Computed values

Within hybrid DFT (HSE06), C_O in alpha-quartz SiO2 (P3221) (charge -1, spin 1/2, about C1 symmetry, nucleus: O with 2 Si at 1.60 to 1.62 Å, 3.49 Å from the atom with the most spin) is found to have a ¹⁷O Fermi contact term of -3.59 MHz, an anisotropic ¹⁷O hyperfine coupling constant b (A∥ = a + 2b) of -0.75 MHz, a ¹⁷O quadrupole coupling constant of -5.57 MHz, an EFG asymmetry parameter η of 0.16, a net unpaired spin inside the atomic Voronoi polyhedron of 0.010 electrons and a p contribution to the site's PAW-sphere spin magnetisation of 0.002 electrons. Interstitial Mo in monoclinic HfO2 (P21/c) (charge +1, spin 1/2, about C1 symmetry, nucleus: O with 1 Mo at 2.10 Å and 3 Hf at 2.10 to 2.18 Å, 2.1 Å from the atom with the most spin) was studied in DD-PBE0 on HSE06 geometries, where its ¹⁷O Fermi contact term equals 0.11 MHz, its anisotropic ¹⁷O hyperfine coupling constant b (A∥ = a + 2b) equals -2.98 MHz, its ¹⁷O quadrupole coupling constant equals -2.06 MHz and its net unpaired spin inside the atomic Voronoi polyhedron equals 0.023 electrons.